{"formula": "hydroxylated m-HfO2(001) at a bridging OH coverage of 7.6 nm⁻²", "case": "C atom (bonded to 3 F and C; C-F 1.33 to 1.37 Å, C-C 1.53 Å) of intact adsorbed hexafluoroacetylacetone (enol), coverage 0.95 per nm²", "xc": "HSE06 ΔSCF on r2SCAN+rVV10 geometries", "remark": "its lab check passed, but had no case like this; at best metastable, as a reacted form is lower", "core-level C 1s binding energy (from the vacuum level of the adsorbate-free surface, calibrated to one measured line) [eV]": 297.54}
{"formula": "16-formula-unit rock-salt MgO supercell with 1 Nb_Mg and 3 Li_Mg", "case": "lowest arrangement found, stress-free, space group Fmm2, pseudocubic axes a ≤ b ≤ c, single domain at 0 K and fixed strain", "xc": "LDA", "remark": "the same calculation in r2SCAN+rVV10 missed its lab check; r2SCAN+rVV10 misses the rise in permittivity seen in real (Be,Mg)O films", "lowest principal static permittivity": 12.8, "middle principal static permittivity": 12.8, "highest principal static permittivity": 13.7}
{"formula": "a-InGaZnO (In:Ga:Zn = 10:1:1)", "case": "Ga atom (with a share of the trapped electrons; neighbours O at 1.88, 1.89 and 1.89 Å; nearest metal In at 2.75 Å; 1.5 Å from the defect) at an O vacancy (charge 0; the missing O was bonded to 2 In and 1 Ga; nearest metals Ga at 1.5 Å, In at 1.6 Å, In at 2.3 Å, In at 3.2 Å and In at 3.5 Å)", "xc": "HSE06 on r2SCAN geometries", "remark": "such values missed their lab check; a learned potential made the glass", "quadrupole coupling C_Q of ⁷¹Ga [MHz]": -8.7, "field-gradient asymmetry η": 0.70}
{"formula": "baddeleyite (zirconia)", "case": "O self-interstitial (O_i), net spin 1 μB at charge -1 and 0 μB at charge -2", "xc": "r2SCAN", "remark": "one charge is never the lowest (negative U); such values missed their lab check", "effective phonon energy (charge -1, along the -1/-2 configuration coordinate) [meV]": 28, "relaxation energy (charge -2, from the geometry of charge -1) [eV]": 1.69, "Huang Rhys factor (charge -2, from the geometry of charge -1)": 48, "effective phonon energy (charge -2, along the -1/-2 configuration coordinate) [meV]": 31, "emission width at 0 K (electron capture at charge -1) [eV]": 0.62}
{"formula": "intermediate in the aqueous cleavage of the Si-C bond of Si(OH)3-CH3 (a cluster model of a low-k organosilicate) by water", "case": "6 further explicit waters, in pure water, dissociative path; at this point: with the bond broken and nothing in its place", "xc": "ωB97M-V/SMD//B3LYP-D4", "intrinsic atomic orbital charge on the central Si [e]": 1.91, "intrinsic atomic orbital charge on the leaving C [e]": -0.69}
{"formula": "Si:O (Fd-3m, 3.12 at.% substitutional, N_O = 1.5×10²¹ cm⁻³)", "case": "periodic array of neutral dopants, at the undoped r2SCAN lattice, site symmetry mm2, no spin-orbit coupling", "xc": "LAK on r2SCAN geometries", "remark": "not checked against measurements; the host is distorted throughout the cell", "shift of the valence band edge on doping (aligned at the host's cores) [eV]": -0.122, "spectral weight kept by the valence band edge [%]": 72, "share of the valence band edge on O [%]": 2.0, "shift of the conduction band edge on doping (aligned at the host's cores) [eV]": 0.019, "spectral weight kept by the conduction band edge [%]": 88, "share of the conduction band edge on O [%]": 1.7}
{"formula": "a-InGaZnO (In:Ga:Zn = 1:1:2)", "case": "In atom (bonded to 6 O; 2.74 Å from the defect) at an O vacancy holding two H (charge +2; as one H on metal and a hydroxyl; the missing O was bonded to 1 Ga and 2 Zn; nearest metals Ga at 1.9 Å, Zn at 2.0 Å, Zn at 2.5 Å, Ga at 3.3 Å and Zn at 3.4 Å)", "xc": "r2SCAN", "remark": "such values missed their lab check, which had only other elements; a learned potential made the glass", "quadrupole coupling C_Q of ¹¹⁵In [MHz]": 210, "field-gradient asymmetry η": 0.67}
{"formula": "Ta4N5", "sg": "I4/m", "case": "B trapped at a vacancy of N, the lowest of the inequivalent N sites, B next to 5 Ta", "xc": "RPBE on rescaled r2SCAN geometries", "remark": "not checked against measurements", "binding energy of interstitial B to the vacancy (positive if they attract, without zero-point energy) [eV]": 3.52, "binding energy of interstitial B to the vacancy (positive if they attract, with zero-point energy from r2SCAN) [eV]": 3.54}
{"formula": "H-terminated Ge(110) (one H per surface Ge atom)", "case": "etch step (*Ge)(*GeH)2Ge(OH) + H2O(g) + NH3(g) → (*GeH)2Ge(OH)2 + *GeH + NH3(g) (H2O breaking the Ge-Ge back bond, with NH3 as the proton's relay), 1.36 nm² cell", "xc": "HSE06-D3(BJ)//r2SCAN+rVV10", "remark": "not checked against measurements", "co-adsorption energy of both molecules before reaction (negative if bound) [eV]": -0.85, "reaction energy (from the separated reactants to the separated products) [eV]": 0.46, "reaction energy (from the separated reactants to the adsorbed products, before desorption) [eV]": 0.28, "desorption energy of the gaseous product [eV]": 0.19}
{"formula": "Si–H-terminated α-cristobalite SiO2(101) (4.9 Si–H nm⁻²)", "case": "one impact of a neutral 25 eV Ar atom, incident along the normal, on a line that passes 0.66 Å from H 0.8 Å above the top and 1.16 Å from Si 0.5 Å below the top, slab at 0 K, depths below the host's highest atom, negative above it", "xc": "r2SCAN molecular dynamics", "remark": "one trajectory, not a mean", "distance from the projectile to its nearest atom (at 1.2 fs) [Å]": 2.96, "distance from the projectile to its nearest atom (at 7.1 fs) [Å]": 2.34, "distance from the projectile to its nearest atom (at 13 fs) [Å]": 1.81, "distance from the projectile to its nearest atom (at 19 fs) [Å]": 1.47, "distance from the projectile to its nearest atom (at 26.1 fs) [Å]": 2.09, "distance from the projectile to its nearest atom (at 33.5 fs) [Å]": 2.05}
{"formula": "InGaZnO4 (amorphous, quench rate = 3 K/ps)", "case": "O atom (bonded to 1 In, 1 Ga and 2 Zn; 3.13 Å from the defect) at an O vacancy (charge 0; the missing O was bonded to 2 In and 1 Ga; nearest metals In at 1.4 Å, In at 2.3 Å, Ga at 2.4 Å, In at 3.1 Å and Zn at 3.2 Å)", "xc": "HSE06 on r2SCAN geometries", "remark": "such values missed their lab check; a learned potential made the glass", "quadrupole coupling C_Q of ¹⁷O [MHz]": 4.85}
{"formula": "hydroxylated alpha-phase Al2O3 (0001) with 15.3 × 10¹⁴ bridging OH groups per cm²", "case": "surface O atom (bonded to 2 Al, and to Hf of the adsorbate; accepting an H bond from O; level with the adsorbate-free surface's top heavy atom) beside the adsorbed product of the step O-H* + HfI4 → O-HfI3* + HI, coverage 0.73 per nm²", "xc": "PBEsol ΔSCF on r2SCAN+rVV10 geometries", "remark": "its lab check passed, but had no case like this; the product may have lower forms", "core-level O 1s binding-energy shift (relative to the substrate's own line) [eV]": -0.07}
{"formula": "Zn GB diffusion in bcc Mo (along the Σ3(111)[1-10] STGB)", "xc": "PBEsol", "remark": "the same calculation in r2SCAN missed its lab check", "segregation energy from its most stable site in bulk Mo (negative if bound) [eV]": -0.51}
{"formula": "amorphous In-Ga oxide (In:Ga = 3:1)", "case": "O atom (bonded to 3 In; to 3 In and 1 Ga without the defect; 2.95 Å from the defect) at an O vacancy holding one H (charge +1; as H on metal; the missing O was bonded to 4 In; nearest metals In at 2.2 Å, In at 2.4 Å, In at 2.6 Å, In at 2.7 Å and Ga at 2.9 Å)", "xc": "HSE06 on r2SCAN geometries", "remark": "such values missed their lab check; a learned potential made the glass", "quadrupole coupling C_Q of ¹⁷O [MHz]": -3.42}
{"formula": "zircon (ZrSiO4)", "case": "Si vacancy (V_Si), net spin 1 μB at charge -3 and 0 μB at charge -4", "xc": "HSE06 + one-dimensional multiphonon theory", "remark": "one charge is never the lowest (negative U); the carrier changes its orbital on the way; from an extrapolated curve; other routes probably dominate; such values missed their lab check badly, and real capture can be far faster", "direct multiphonon capture cross-section at 300 K (hole capture at charge -4) [cm²]": 6.9e-18, "direct multiphonon capture cross-section at 150 K (hole capture at charge -4) [cm²]": 3.7e-18, "direct multiphonon capture cross-section at 450 K (hole capture at charge -4) [cm²]": 1.5e-17, "direct multiphonon capture coefficient at 300 K (hole capture at charge -4) [cm³/s]": 4.2e-11, "activation energy of the capture cross-section near 300 K (hole capture at charge -4) [eV]": 0.04}
{"formula": "Ru(0001)/w-Al0.67Sc0.33N(0001)/Ru(0001) junction in short circuit", "case": "8 cation planes thick, ordered alloy with zigzag chains of the rarer cation, hcp Ru strained to fit the film, abrupt single-domain model, with 1/3 N added for each outermost cation at its top interface, polarized away from the top interface", "xc": "PBEsol on r2SCAN+rVV10 geometries", "remark": "not checked against measurements; includes any change in the interface's reconstruction", "energy change from the stoichiometric interface (relative to N2 at 0 K, uncorrected) [eV per N added]": 0.76}
{"formula": "a-In-Ga-O (cation ratio In:Ga = 1:5)", "case": "O atom (of a hydroxyl; neighbours Ga at 2.00 Å (which has 5 O), In at 2.22 Å (6 O), In at 2.32 Å (5 O); H at 0.991 Å; 0.99 Å from the defect) at interstitial H (charge +1; as a hydroxyl; nearest metals Ga at 2.5 Å, Ga at 2.6 Å, In at 2.8 Å, Ga at 2.8 Å and In at 2.9 Å)", "xc": "r2SCAN", "remark": "such values missed their lab check; a learned potential made the glass", "quadrupole coupling C_Q of ¹⁷O [MHz]": -5.00, "field-gradient asymmetry η": 0.80}
{"formula": "fluorite-type cobalt disilicide", "sg": "Fm-3m, #225", "case": "Y-for-Co substitution (Y_Co)", "xc": "RPBE", "remark": "not checked against measurements", "relaxation volume [Å³]": 23.5, "slope of the formation energy with tensile biaxial strain in the (001) plane (minimum over orientations) [meV/%]": -215, "slope of the formation energy with tensile biaxial strain in the (001) plane (maximum over orientations) [meV/%]": -135, "slope of the formation energy with tensile strain under uniaxial stress along [100] (minimum over orientations) [meV/%]": -90, "slope of the formation energy with tensile strain under uniaxial stress along [100] (maximum over orientations) [meV/%]": -42}
{"formula": "overall reaction Pt(CH3)2(CO)2(g) + 2 H2O(g) → Pt(s) + 4 CO(g) + 5 H2(g)", "xc": "optB88-vdW//rev-vdW-DF2", "remark": "this method missed its lab check, putting depositions too far uphill", "electronic reaction energy [eV]": 4.46, "reaction free energy with each gas at 1 bar (200 °C) [eV]": -0.14, "reaction free energy with each gas at 1 bar (300 °C) [eV]": -0.87, "reaction free energy with each gas at 1 bar (400 °C) [eV]": -1.61}
{"formula": "monoclinic gallium oxide", "case": "Li-Cl pair (Li_Ga–Cl_O), charge 0, spin 1/2, on the Ga site with 4 O at a mean 1.84 Å and the O site with 3 Ga at a mean 1.91 Å, about C1 symmetry, nucleus: Ga with 4 O at 1.83 to 1.86 Å, 3.28 Å from the atom with the most spin", "xc": "HSE06", "net spin on the atom (in its Voronoi cell) [electrons]": -0.002, "net s spin on the atom (in its PAW sphere) [electrons]": -0.001, "net p spin on the atom (in its PAW sphere) [electrons]": -0.002, "net d spin on the atom (in its PAW sphere) [electrons]": 0.001}
{"formula": "a-InGaZnO (In:Ga:Zn = 2:3:1)", "case": "H atom (neighbours Ga at 1.61 Å (which has 3 O), In at 2.42 Å (5 O); nearest O at 2.61 and 2.77 Å) at an O vacancy holding one H (charge +1; as H on metal; the missing O was bonded to 2 In, 1 Ga and 1 Zn; nearest metals Ga at 2.1 Å, In at 2.2 Å, Zn at 2.3 Å, In at 2.9 Å and Ga at 3.5 Å)", "xc": "r2SCAN", "remark": "such values missed their lab check, which had only other elements; a learned potential made the glass", "quadrupole coupling C_Q of ²H [MHz]": 0.062, "field-gradient asymmetry η": 0.17}
{"formula": "InF3 (01-12) surface", "case": "ligand transfer F* + SiCl4 → Cl* + SiFCl3, which hands Cl to a top In atom (originally bonded to 6 F; already with 1 Cl in place of as many F), 1.17 nm² cell", "xc": "RPBE//r2SCAN+rVV10", "remark": "not checked against measurements; other bonds change too; the product has a lower form", "reaction energy (from the separated reactants to the separated products) [eV]": 0.10, "desorption energy of the gaseous product [eV]": -0.17}
{"formula": "a-InGaZnO (In:Ga:Zn = 3:2:1)", "case": "O atom (bonded to 3 In and 1 Ga; 2.40 Å from the defect) at an O vacancy (charge 0; the missing O was bonded to 2 In, 1 Ga and 1 Zn; nearest metals Ga at 1.5 Å, In at 2.1 Å, In at 2.6 Å, Zn at 2.9 Å and Zn at 3.0 Å)", "xc": "HSE06 on r2SCAN geometries", "remark": "such values missed their lab check; a learned potential made the glass", "quadrupole coupling C_Q of ¹⁷O [MHz]": -2.33}
{"formula": "CH3CH(CH3)NH2 adsorbed on the Al/Cu-terminated (001) surface of η2-CuAl, indexed with b < c < a", "xc": "rev-vdW-DF2", "remark": "this method missed its lab check on binding energies", "harmonic free energy of adsorption at 10 Pa (200 °C) [eV]": -0.13, "harmonic free energy of adsorption at 10 Pa (300 °C) [eV]": 0.13, "harmonic free energy of adsorption at 10 Pa (400 °C) [eV]": 0.38}